Calculated properties

[PET-OMAD-S+D3(BJ) (machine-learned potential)] BiAs3S6 (space group Pmc2_1, #26): formation energy per atom = -0.30 eV per atom
[AM05] tin indium nitride Sn2InN (space group R3m, #160) (remark: doubtful: it includes the strain energy of another functional's geometry): formation energy per atom = 0.20 eV per atom
[HSE06] Ti3Ru4Pt intermetallic (space group Pmmm, #47) (remark: doubtful: it includes the strain energy of another functional's geometry): formation energy per atom = -0.68 eV per atom
[HSE06] barium tin telluride BaSn2Te3 (space group P-3m1, #164): formation energy per atom = -0.81 eV per atom